Relaxed structures from a DFT study of these cases:
- interstitial O in VC (Fm-3m); O takes a site of C and pushes that atom out
- a neutral C vacancy in VC (Fm-3m)
- O trapped at a vacancy of C in VC (Fm-3m)
- a neutral V vacancy in VC (Fm-3m); reconstructed, with host C displaced off the lattice sites
- O trapped at a vacancy of V in VC (Fm-3m)
- O migration by the interstitial mechanism in VC (Fm-3m); at rest O takes a site of C and pushes that atom out

They can include metastable forms, forms that only their symmetry keeps from distorting, and reference structures, such as a clean host or a free molecule. Many lattices were held, and may come from another functional. Learned potentials proposed many of the starting structures, and made any amorphous part.

A supercell (64 C, 1 O and 64 V atoms), relaxed in r2SCAN:
129
Lattice="0 8.3036 8.3036 8.3036 0 8.3036 8.3036 8.3036 0" pbc="T T T"
V 2.072 0.009 2.08
C 2.07 2.079 2.086
V 4.153 2.077 2.089
V 2.092 4.141 2.085
C 4.153 4.138 2.067
V 6.212 4.166 2.062
V 4.15 6.209 2.096
C 6.231 6.224 2.08
V 6.248 8.281 2.098
C 8.316 8.302 2.069
V 8.3 10.368 2.078
V 4.13 0.018 4.145
V 2.074 2.077 4.119
C 4.147 2.079 4.15
V 6.218 2.072 4.145
C 6.219 4.157 4.148
V 8.297 4.163 4.147
V 2.09 6.222 4.143
C 8.298 6.236 4.148
V 6.229 10.368 4.149
V 4.158 4.139 4.163
C 2.076 4.151 4.152
C 4.152 6.236 4.167
V 6.211 6.239 4.17
C 6.219 8.302 4.165
V 8.315 8.289 4.164
C 10.375 8.307 4.151
C 8.303 10.377 4.153
V 6.227 0.014 6.218
V 4.18 2.068 6.231
C 6.209 2.08 6.222
V 8.178 2.094 6.213
V 6.226 4.145 6.235
V 2.069 4.201 6.222
C 4.146 4.154 6.225
C 8.293 4.162 6.215
V 10.359 4.289 6.207
C 2.07 6.218 6.223
V 4.161 6.22 6.225
C 6.227 6.227 6.229
V 8.287 6.233 6.236
C 10.374 6.245 6.224
V 6.231 8.313 6.226
C 8.302 8.307 6.224
V 10.387 8.259 6.236
C 12.453 8.305 6.247
C 6.237 10.383 6.223
V 8.269 10.381 6.227
C 10.376 10.382 6.225
V 6.236 12.444 6.246
C 8.303 12.454 6.229
V 8.293 14.526 6.243
C 4.074 8.383 6.375
C 3.341 9.117 7.494
C 2.222 8.383 8.227
C 4.072 10.236 8.225
V 8.305 0.041 8.264
V 6.231 2.079 8.3
C 8.279 2.084 8.297
C 6.227 4.13 8.308
V 8.328 4.123 8.293
V 4.131 4.162 8.284
C 10.37 4.174 8.294
V 12.416 4.151 8.267
C 4.187 6.136 8.34
V 6.299 6.158 8.295
C 8.323 6.226 8.307
V 10.37 6.225 8.312
C 12.463 6.214 8.312
C 6.317 8.267 8.341
V 8.296 8.321 8.283
C 10.398 8.305 8.302
V 12.481 8.276 8.33
C 14.545 8.294 8.313
V 6.24 10.381 8.306
C 8.3 10.382 8.3
V 10.381 10.372 8.332
C 12.452 10.361 8.301
C 6.218 12.441 8.306
V 8.314 12.443 8.311
C 10.376 12.458 8.299
V 6.246 14.513 8.302
C 8.317 14.54 8.305
V 10.376 14.524 8.314
V 10.269 2.183 8.464
V 4.432 8.02 8.585
V 6.223 4.156 10.377
C 8.3 4.153 10.39
C 6.253 6.2 10.406
V 8.323 6.225 10.377
C 10.388 6.225 10.382
C 8.322 8.3 10.382
V 10.368 8.318 10.38
C 12.463 8.294 10.394
C 6.226 10.377 10.379
V 8.296 10.376 10.371
C 10.373 10.384 10.362
V 12.451 10.382 10.384
C 14.532 10.37 10.381
V 10.384 12.449 10.379
C 12.459 12.434 10.381
C 8.298 12.461 10.372
V 8.322 14.542 10.364
C 10.38 14.531 10.38
C 4.188 8.267 10.47
V 6.3 8.278 10.453
V 12.447 14.461 10.452
V 10.364 10.398 12.33
C 10.369 8.312 12.435
C 8.29 10.391 12.443
C 12.447 10.388 12.432
C 10.365 12.466 12.446
V 10.386 14.537 12.44
V 8.299 4.157 12.452
C 8.301 6.216 12.454
C 6.229 8.3 12.475
V 8.332 8.307 12.485
V 12.415 8.345 12.459
V 12.443 12.427 12.482
C 14.54 12.457 12.453
C 12.457 14.529 12.477
V 14.527 14.528 12.475
V 10.274 8.136 14.428
O 10.257 10.498 14.411
V 12.615 10.486 14.421
C 8.282 8.312 14.523
C 12.445 12.477 14.523
V 12.462 14.529 14.524
C 14.533 14.528 14.541

A supercell (63 C, 1 O and 64 V atoms), relaxed in r2SCAN:
128
Lattice="0 8.3036 8.3036 8.3036 0 8.3036 8.3036 8.3036 0" pbc="T T T"
V 0.023 0.022 0.022
V 4.139 4.14 0.022
O 2.076 2.075 2.076
C 4.143 4.143 2.076
C 6.228 6.228 2.076
C 8.311 8.311 2.076
V 4.138 0.021 4.139
C 4.144 2.075 4.144
V 0.022 4.138 4.14
C 2.075 4.144 4.144
V 4.129 4.13 4.131
V 8.316 8.316 4.13
C 10.379 8.31 4.145
C 8.31 10.379 4.146
C 6.229 4.154 4.154
C 4.154 6.228 4.154
V 6.22 6.22 4.162
C 8.301 6.226 4.154
V 4.156 8.31 4.156
C 6.227 8.302 4.154
V 10.373 10.374 4.278
C 6.227 2.076 6.228
C 4.153 4.154 6.229
V 6.22 4.161 6.222
C 8.301 4.153 6.227
C 2.076 6.227 6.228
V 4.162 6.221 6.221
C 6.229 6.229 6.229
V 8.297 6.234 6.235
C 10.379 6.228 6.228
C 4.153 8.301 6.227
V 6.235 8.299 6.236
C 8.302 8.302 6.23
V 10.374 8.313 6.219
C 12.457 8.301 6.229
C 6.228 10.38 6.228
V 8.313 10.373 6.22
C 10.38 10.38 6.236
V 12.447 10.387 6.232
V 10.387 12.447 6.231
C 8.301 12.457 6.229
C 8.311 2.076 8.312
V 8.317 4.131 8.316
C 10.379 4.145 8.311
V 4.156 4.155 8.311
C 6.227 4.153 8.302
C 4.153 6.227 8.302
V 6.236 6.235 8.299
C 8.302 6.229 8.302
V 10.374 6.219 8.313
C 12.457 6.229 8.302
C 2.076 8.311 8.312
V 4.13 8.317 8.316
C 6.229 8.302 8.303
V 8.311 8.311 8.313
C 10.379 8.303 8.304
V 12.448 8.299 8.301
C 14.53 8.301 8.301
C 4.145 10.38 8.31
V 6.219 10.374 8.313
C 8.303 10.379 8.304
V 10.384 10.384 8.266
C 12.455 10.379 8.303
V 14.526 10.371 8.313
V 8.301 12.448 8.3
C 6.229 12.457 8.302
C 10.38 12.455 8.303
C 8.301 14.53 8.301
V 10.37 14.527 8.313
C 8.31 4.144 10.38
V 10.372 4.278 10.373
C 6.227 6.227 10.38
V 8.312 6.22 10.374
C 10.38 6.236 10.38
V 12.448 6.231 10.387
C 4.145 8.31 10.38
V 6.22 8.312 10.374
C 8.303 8.303 10.38
V 10.385 8.265 10.384
C 12.455 8.303 10.38
V 14.526 8.313 10.371
V 4.278 10.373 10.374
C 6.236 10.38 10.38
V 8.265 10.385 10.385
C 10.379 10.379 10.38
V 12.495 10.375 10.375
C 14.522 10.379 10.379
V 16.481 10.384 10.386
V 6.23 12.447 10.388
V 14.539 12.445 10.385
C 8.303 12.456 10.38
V 10.373 12.493 10.375
C 12.455 12.455 10.38
V 8.313 14.527 10.371
C 10.379 14.522 10.379
V 12.446 14.54 10.385
V 10.385 16.482 10.385
V 10.388 6.231 12.448
V 8.298 8.299 12.449
V 6.232 10.387 12.448
V 14.539 10.385 12.445
V 12.447 12.446 12.447
V 10.384 14.54 12.446
C 8.302 6.228 12.457
C 6.228 8.302 12.457
C 10.379 8.303 12.456
C 8.303 10.379 12.456
V 10.374 10.374 12.493
C 12.455 10.379 12.456
V 8.313 12.458 12.459
C 10.38 12.455 12.456
C 14.53 12.457 12.457
C 12.457 14.529 12.457
V 14.524 14.524 12.461
C 8.301 8.301 14.53
V 10.37 8.311 14.528
V 8.312 10.37 14.528
C 10.379 10.379 14.523
V 12.447 10.383 14.54
V 10.383 12.447 14.54
C 12.456 12.456 14.53
V 14.522 12.461 14.524
V 12.461 14.523 14.524
C 14.53 14.53 14.53
V 16.598 14.537 14.537
V 14.538 16.599 14.537
V 10.385 10.386 16.481
V 14.536 14.536 16.599

A supercell (64 C, 1 O and 63 V atoms), relaxed in r2SCAN:
128
Lattice="0 8.3036 8.3036 8.3036 0 8.3036 8.3036 8.3036 0" pbc="T T T"
V 4.143 4.145 0.008
C 0.524 0.526 0.404
C 7.779 7.78 0.406
C 2.091 2.092 2.082
V 4.157 2.092 2.075
V 2.091 4.158 2.075
C 4.151 4.153 2.087
V 6.214 4.154 2.089
V 4.153 6.215 2.089
C 6.213 6.214 2.078
C 8.298 6.243 4.147
V 6.265 6.266 4.139
V 10.331 6.269 4.107
C 6.241 8.299 4.147
C 10.365 8.311 4.147
V 6.267 10.331 4.108
C 8.31 10.366 4.147
C 4.152 2.082 4.155
V 8.296 4.146 4.166
C 2.081 4.154 4.155
V 4.161 4.162 4.152
C 6.223 4.152 4.156
C 4.151 6.225 4.156
V 4.146 8.297 4.168
V 12.452 8.301 4.169
V 10.35 10.352 4.155
V 8.299 12.454 4.169
V 8.305 8.306 4.276
C 6.237 2.067 6.226
V 8.297 2.16 6.211
V 6.243 4.138 6.227
C 8.305 4.144 6.233
C 4.152 4.154 6.227
V 10.37 4.155 6.22
C 2.065 6.238 6.226
V 4.137 6.245 6.227
C 6.221 6.222 6.226
V 8.31 6.173 6.22
C 10.38 6.227 6.216
V 2.158 8.299 6.211
C 4.142 8.306 6.234
V 6.17 8.312 6.22
C 8.303 8.305 6.229
V 10.436 8.306 6.216
C 12.463 8.302 6.232
V 14.442 8.315 6.224
V 4.154 10.371 6.22
C 6.226 10.382 6.216
V 8.305 10.438 6.216
C 10.384 10.386 6.227
V 12.467 10.365 6.242
C 8.3 12.464 6.232
V 10.363 12.468 6.242
V 8.314 14.443 6.224
C 8.345 1.876 8.322
V 6.213 2.096 8.305
C 6.237 4.146 8.301
V 8.316 4.157 8.294
C 10.388 4.169 8.295
V 2.095 6.215 8.304
C 4.145 6.238 8.301
V 6.197 6.199 8.316
C 8.3 6.21 8.299
V 10.408 6.208 8.314
C 12.438 6.218 8.294
C 1.875 8.346 8.322
V 4.156 8.318 8.294
C 6.208 8.301 8.299
V 8.298 8.298 8.316
C 10.399 8.308 8.299
V 12.459 8.307 8.293
C 14.731 8.263 8.322
C 4.167 10.39 8.295
V 6.207 10.409 8.314
C 8.307 10.4 8.299
V 10.401 10.402 8.294
C 12.462 10.371 8.302
C 6.216 12.44 8.294
V 12.448 12.449 8.313
V 8.306 12.46 8.293
C 10.37 12.464 8.302
C 8.262 14.733 8.322
V 8.327 2.155 10.394
C 8.311 4.131 10.379
C 6.221 6.222 10.374
V 8.305 6.227 10.375
C 10.379 6.229 10.379
V 2.154 8.329 10.394
C 4.129 8.312 10.379
V 6.226 8.306 10.375
C 8.303 8.305 10.352
V 10.38 8.299 10.387
C 12.478 8.298 10.376
V 14.455 8.277 10.385
C 14.566 10.347 10.37
C 6.228 10.38 10.38
V 8.298 10.383 10.387
C 10.386 10.387 10.374
V 12.486 10.377 10.359
V 14.533 12.429 10.377
C 8.296 12.479 10.375
V 10.375 12.488 10.36
C 12.454 12.456 10.376
V 8.276 14.456 10.385
V 12.428 14.535 10.378
C 10.346 14.568 10.37
V 8.312 8.313 12.342
C 12.459 10.383 12.443
C 10.381 12.46 12.444
V 12.459 12.461 12.426
C 14.528 12.452 12.443
C 12.45 14.529 12.443
C 8.303 6.231 12.454
V 6.259 6.26 12.457
V 10.348 6.251 12.46
C 6.23 8.304 12.454
C 10.379 8.307 12.451
V 6.249 10.35 12.46
C 8.305 10.38 12.451
V 10.357 10.359 12.471
O 8.299 8.3 14.397
C 10.373 10.375 14.524
V 14.538 12.443 14.503
C 12.454 12.456 14.505
V 12.442 14.539 14.503
C 14.535 14.536 14.524
V 10.484 10.485 16.557
V 14.417 14.418 16.566
